DFT results

Calculations on Sb-for-Ta substitution in amorphous Ta2N (sample mean, one value per site) with PBEsol on r2SCAN geometries (remark: not checked against measurements; a learned potential made the glass; only 1 site gave a value; sites were chosen for an easy hop of the host's atom) yield a barrier to hop into a neighbouring Ta vacancy of 1.63 eV.

With optB88-vdW//rev-vdW-DF2, we obtain for the reaction Cu(hfac)2(g) + 4 AlH3(N(CH3)3)(g) → CuAl2(s) + 2 AlH2(hfac)(g) + 4 N(CH3)3(g) + 4 H2(g) (hfac: hexafluoroacetylacetonate) (remark: this method missed its lab check, putting depositions too far uphill) an electronic reaction energy of -2.91 eV, a reaction free energy with each gas at 1 bar (200 °C) of -6.24 eV, a reaction free energy with each gas at 1 bar (300 °C) of -6.87 eV and a reaction free energy with each gas at 1 bar (400 °C) of -7.51 eV.

With one-shot HSE06 on r2SCAN+rVV10 orbitals and geometries, we obtain for an unsupported 8-cation-layer ZrO2 (100) slab cleaved from the tetragonal P42/nmc phase (orientation given for a 3.6 × 3.6 × 5.2 Å bulk cell, 2×1 slab cell, adsorbate-free) (remark: not checked against measurements) an energy of the crystal that it was cut from relative to the bulk monoclinic (P21/c) phase of 96.6 meV per cation.

Calculations on a polar Pca2_1 Hf0.5Zr0.5O2(111) slab between the (0001) faces of two ruthenium electrodes shorted together (6 cation planes thick, ordered alloy, hcp Ru strained to fit the film, abrupt single-domain model, polarization counted from cubic fluorite, with Al in place of all the outermost cations and 1/2 O removed for each outermost cation at its top interface, polarized away from the top interface) with TASK on r2SCAN+rVV10 geometries (remark: the same calculation in HSE06 missed its lab check) yield an electron barrier (interface that the polarization points away from) of 2.32 eV, an electron barrier (interface that the polarization points toward) of 2.36 eV, a hole barrier (interface that the polarization points away from) of 2.98 eV and a hole barrier (interface that the polarization points toward) of 2.93 eV.